We ran r2SCAN on the Na₃SbTe₃ (111) surface [P2₁3] and found that its surface energy is 0.26 J/m2. When the (11-1) surface of As4S5 [P21/m] is calculated with r²SCAN+rVV10, the surface energy is 0.18 J/m2. When the YSb₃Se₆ (10-2) surface [P2₁/m] is calculated with r²SCAN+rVV10, the surface energy is 0.28 J/m2. When the La₂Os (110) surface [Pnma] is calculated with r2SCAN, the surface energy is 0.89 J/m2. We ran r2SCAN on the (01-12) surface of LuMg2Cr3S8 [R-3m] and found that its surface energy is 0.69 J/m2. When the (100) surface of cuprokalininite (CuCr₂S₄) is calculated with r2SCAN, the surface energy is 0.74 J/m2. We ran r2SCAN on the Ti₃CO (33-1) surface [C2/c] and found that its surface energy is 1.74 J/m2. When the (111) surface of HfZn [Pm-3m] is calculated with r2SCAN, the surface energy is 2.10 J/m2.